Calculated properties

According to PBEsol, InGaSb2 in Pmm2 has a heat of formation of 0.03 eV/atom.